DFT results

| compound | space group | case | functional | remark | result |
|---|---|---|---|---|---|
| Bi2Ru2O7 (bismuth ruthenium oxide) | Fd-3m, cubic | (110) biaxial strain, ε_∥ = -1.5%, ε_⊥ = 0 | MACE-MPA-0+D3(BJ) (machine-learned potential) | - | total energy per atom referenced to zero strain 7.100 meV per atom; mean in-plane stress σ_∥ (positive = tensile) -6.183 GPa |
| HfZrO4 (hafnium zirconium oxide) | P2_1/m, monoclinic | (010) in-plane biaxial strain of -1.5% | PBE | - | total energy per atom referenced to zero strain 4.726 meV per atom; mean in-plane stress σ_∥ (positive = tensile) -4.287 GPa |
| Pb4Mg4S7Se | Cm | +1% biaxial strain in the (100) plane | CHGNet 0.3.0 (machine-learned potential) | doubtful: it relaxed to a cell whose proportions differ from the given one's by over 8% | total energy per atom referenced to zero strain 0.264 meV per atom; mean in-plane stress σ_∥ (positive = tensile) 0.172 GPa |
| GaAl4P5 (gallium aluminum phosphide) | I-4m2, tetragonal | (001) in-plane biaxial strain of -0.5% | PBE | - | total energy per atom referenced to zero strain 0.446 meV per atom; mean in-plane stress σ_∥ (positive = tensile) -0.653 GPa |
| Ge3 Si8 Sn1 | P3m1, trigonal | -2% strain applied along the [0001] axis | PBE | - | total energy per atom referenced to zero strain 4.438 meV per atom; uniaxial tensile stress (negative in compression) -3.144 GPa |
| PbGe (lead germanide) | F-43m, cubic | (110) biaxial strain, ε_∥ = +2.25%, ε_⊥ = 0 | PET-OMat-S (machine-learned potential) | - | total energy per atom referenced to zero strain 9.815 meV per atom; mean in-plane stress σ_∥ (positive = tensile) 2.087 GPa |
| In3AlN4 (indium aluminum nitride) | Pc, monoclinic | (001) biaxial strain, ε_∥ = +2%, ε_⊥ = 0 | GFN1-xTB (tight binding) | - | total energy per atom referenced to zero strain 7.248 meV per atom; mean in-plane stress σ_∥ (positive = tensile) 3.457 GPa |
| 8H-ZnS | P6_3mc, hexagonal | (10-10) biaxial strain, ε_∥ = +1%, ε_⊥ = 0 | PBEsol | - | total energy per atom referenced to zero strain 1.809 meV per atom; mean in-plane stress σ_∥ (positive = tensile) 1.754 GPa |
| cubic SrHfO3 | - | -1.6% strain applied along the [110] axis | PBE | - | total energy per atom referenced to zero strain 2.750 meV per atom; uniaxial tensile stress (negative in compression) -3.734 GPa |
| C1 N2 Ta3 | Amm2, orthorhombic | +0.8% strain applied along the [100] axis | PBEsol | - | total energy per atom referenced to zero strain 1.370 meV per atom; uniaxial tensile stress (negative in compression) 4.960 GPa |
| As2 Ga1 In4 P3 | R3m, rhombohedral | (0001) in-plane biaxial strain of +1.2% | PET-MAD-S 1.6 (machine-learned potential) | - | total energy per atom referenced to zero strain 2.905 meV per atom; mean in-plane stress σ_∥ (positive = tensile) 1.473 GPa |
| LaYS3 | P3m1 | +1.2% uniaxial strain along [0001] | PBE | - | total energy per atom referenced to zero strain 0.369 meV per atom; uniaxial tensile stress (negative in compression) 0.412 GPa |
| Mo2S3Se | P3m1 | +1% uniaxial strain along [1-100] | PBE+D3(BJ) | - | total energy per atom referenced to zero strain 1.046 meV per atom; uniaxial tensile stress (negative in compression) 2.015 GPa |
| MoTe2 | - | sheet, +6% uniaxial strain along a shortest lattice vector, other dimensions held | LDA | - | total energy per atom referenced to zero strain 23.64 meV per atom; σ_2D (uniaxial, tensile positive) 3.831 N/m |
| Zr3TiN4 (zirconium titanium nitride) | P4/mmm, tetragonal | (001) in-plane biaxial strain of +0.75% | PET-MAD-S 1.6 (machine-learned potential) | - | total energy per atom referenced to zero strain 2.195 meV per atom; mean in-plane stress σ_∥ (positive = tensile) 3.971 GPa |
| Hf3ZrO8 (hafnium zirconium oxide) | Amm2, orthorhombic | +2% strain applied along the [001] axis | MACE-MPA-0 (machine-learned potential) | - | total energy per atom referenced to zero strain 3.397 meV per atom; uniaxial tensile stress (negative in compression) 4.596 GPa |